Relaxed structures from a DFT study of self-trapped holes (a peroxide at charge +2) in amorphous InGaZnO4 (cooled at 3 K/ps)

They can include metastable forms and reference structures, such as a clean host or a free molecule. Learned potentials proposed many of the starting structures, and made any amorphous part.

A periodic cell (24 Ga, 24 In, 96 O and 24 Zn atoms, charge +1, net moment 1 μB), relaxed in HSE06:
168
Lattice="12.8569 0 0 0 12.8569 0 0 0 12.8569" pbc="T T T"
Ga 2.236 1.206 0.225
In 8.066 3.062 0.227
O 3.71 0.138 0.3
Zn 2.535 11.315 0.316
O 0.964 12.688 0.382
Zn 10.217 0.042 0.54
O 7.031 9.402 0.614
O 6.398 4.613 0.739
O 11.05 6.176 0.837
In 5.542 0.871 0.939
O 8.167 6.861 0.924
Ga 4.592 4.316 1.023
Zn 3.928 8.907 0.962
O 0.164 8.822 1.183
Zn 7.486 11.191 1.216
O 0.993 5.383 1.331
Zn 0.301 3.549 1.379
In 11.126 10.108 1.384
O 4.311 2.57 1.619
O 7.26 1.799 1.673
O 9.331 4.02 1.733
Zn 12.763 7.002 1.663
O 9.323 11.588 1.718
O 1.503 2.018 1.777
Ga 7.012 8.223 2.032
O 11.217 0.781 2.071
O 2.843 10.332 2.054
O 6.053 12.077 2.134
O 3.929 5.435 2.305
In 0.294 0.2 2.377
Zn 10.383 2.462 2.38
In 7.719 5.286 2.4
O 5.105 8.91 2.493
Ga 10.786 5.283 2.553
Ga 2.135 5.565 2.706
O 11.813 3.736 2.899
In 1.287 9.286 2.916
O 0.028 11.05 2.853
In 4.557 11.098 3.041
O 6.45 6.759 3.099
O 2.318 7.383 3.214
O 8.165 8.985 3.241
In 3.038 2.115 3.277
O 10.909 9.4 3.334
Ga 7.399 2.213 3.431
O 12.105 6.422 3.404
Zn 9.608 12.615 3.393
In 4.444 7.175 3.468
O 9.406 6.051 3.564
O 3.511 0.012 3.669
O 9.156 1.742 3.814
O 6.967 3.953 3.84
Zn 9.81 7.961 3.821
O 1.874 4.097 3.861
O 0.935 0.883 4.351
O 6.391 1.227 4.59
Zn 12.848 3.803 4.652
Ga 7.731 9.971 4.67
In 11.908 10.543 4.766
O 5.898 10.682 4.76
O 8.448 11.675 4.799
O 11.034 12.495 4.814
O 0.52 8.804 4.917
O 3.811 2.656 5.122
Zn 6.147 5.208 5.082
O 4.304 5.977 5.179
In 2.411 12.437 5.349
Zn 3.016 4.425 5.432
In 12.548 6.916 5.378
O 3.151 10.332 5.443
Ga 12.369 0.679 5.521
Zn 9.771 2.489 5.458
Zn 9.399 5.904 5.571
O 11.804 2.458 5.725
Ga 5.451 2.259 5.784
O 10.572 7.479 5.798
O 0.731 11.307 5.859
In 6.71 12.37 5.85
O 0.358 5.118 6.089
O 5.233 8.264 6.138
O 7.482 6.191 6.199
O 8.119 9.023 6.188
Ga 4.789 10.009 6.179
O 9.454 4.144 6.316
Ga 1.617 9.56 6.277
Zn 9.767 12.093 6.44
O 5.913 3.853 6.612
O 11.016 10.574 6.8
Ga 3.951 6.841 6.863
Ga 6.841 7.764 6.975
O 2.474 7.943 7.049
O 5.951 1.051 7.109
O 9.635 1.267 7.082
Zn 10.001 8.914 7.081
O 2.881 0.326 7.189
O 3.098 5.005 7.318
O 12.372 0.297 7.377
O 5.422 11.168 7.421
In 7.799 4.477 7.51
O 8.083 11.916 7.491
In 11.353 2.211 7.874
O 0.639 9.627 7.861
Zn 4.58 3.874 8.067
In 1.161 4.869 8.118
O 5.357 6.596 8.067
Ga 12.457 11.21 8.069
Zn 1.343 0.913 8.18
In 7.929 1.012 8.332
In 4.515 0.315 8.525
O 0.454 2.741 8.471
O 0.354 6.739 8.487
O 7.36 8.448 8.626
O 8.783 5.738 8.831
Ga 1.537 8.199 8.792
In 7.026 10.657 8.846
O 7.6 2.962 8.858
O 3.929 2.294 9.012
O 10.266 8.395 9.041
O 1.056 12.137 9.28
Ga 8.716 7.454 9.388
O 2.845 9.367 9.467
O 6.406 12.776 9.564
O 10.685 3.089 9.735
Zn 11.75 7.228 9.655
O 11.579 11.107 9.726
Ga 4.971 6.358 9.843
O 5.148 4.508 9.94
Ga 2.327 11.017 9.984
O 8.893 0.64 10.227
O 1.635 4.463 10.172
Zn 9.629 4.687 10.23
O 3.206 6.807 10.151
O 3.78 12.137 10.223
O 5.643 9.967 10.335
O 0.25 8.479 10.442
Zn 6.715 3.473 10.468
O 8.319 10.363 10.543
In 0.285 2.875 10.68
In 3.399 3.398 10.678
O 12.025 1.101 10.855
Ga 10.275 1.658 10.893
In 10.292 10.037 10.859
O 10.823 6.1 11.044
Zn 3.885 8.694 10.982
Ga 7.274 0.47 11.109
O 8.469 7.416 11.219
O 5.775 7.17 11.301
In 12.755 12.073 11.289
Ga 5.038 11.408 11.379
O 2.049 2.056 11.518
O 8.146 4.435 11.493
In 7.041 8.953 11.492
O 1.436 10.649 11.619
O 6.552 2.028 11.822
Ga 2.462 6.165 11.766
O 0.657 6.619 11.833
Ga 12.125 5.509 12.227
Zn 7.053 5.97 12.225
Zn 1.053 8.724 12.258
O 6.472 12.197 12.317
O 12.347 3.727 12.424
O 3.523 4.702 12.363
O 4.085 10.225 12.395
O 11.16 11.403 12.508
O 9.624 1.708 12.601
O 2.868 7.838 12.626
O 10.407 8.854 12.63
Ga 9.704 7.164 12.651
